DFT results

According to DFT (r2SCAN), Rb3Pb2PaO6 [P-3m1] has a mean Bader effective charge QB of Rb of 0.83 e, a mean Bader effective charge QB of Pb of 1.11 e, a mean Bader effective charge QB of Pa of 2.94 e and a mean Bader effective charge QB of O of -1.27 e.
At the DFT (r2SCAN) level, tetragonal intermetallic La2Pd5Sn [I4mm] shows a mean Bader effective charge QB of La of 1.59 e, a mean Bader effective charge QB of Pd of -0.65 e and a mean Bader effective charge QB of Sn of 0.07 e.
At the r2SCAN+U level, orthorhombic Rb2FeF5 (rubidium iron fluoride) [Pnma] shows a mean Bader effective charge QB of Rb of 0.91 e, a mean Bader effective charge QB of Fe of 2.11 e and a mean Bader effective charge QB of F of -0.79 e.
According to r2SCAN+rVV10, orthorhombic intermetallic SrHfBi3 [Pbcm] has a mean Bader effective charge QB of Sr of 1.38 e, a mean Bader effective charge QB of Hf of 1.31 e and a mean Bader effective charge QB of Bi of -0.90 e.
At the DFT (r2SCAN) level, rhombohedral intermetallic La6Al7 [R-3m] shows a mean Bader effective charge QB of La of 0.74 e and a mean Bader effective charge QB of Al of -0.63 e.
At the DFT (r2SCAN) level, orthorhombic FrOCN [Ima2] shows a mean Bader effective charge QB of Fr of 0.91 e, a mean Bader effective charge QB of C of 1.92 e, a mean Bader effective charge QB of O of -1.32 e and a mean Bader effective charge QB of N of -1.51 e.
At the DFT (r2SCAN) level, TiCo3Ga2 [P4/mmm] shows a mean Bader effective charge QB of Ti of 1.38 e, a mean Bader effective charge QB of Co of -0.60 e and a mean Bader effective charge QB of Ga of 0.21 e.
At the DFT (r2SCAN) level, tetragonal intermetallic Pt6AuIn [P4/mmm] shows a mean Bader effective charge QB of Pt of -0.21 e, a mean Bader effective charge QB of Au of 0.06 e and a mean Bader effective charge QB of In of 1.19 e.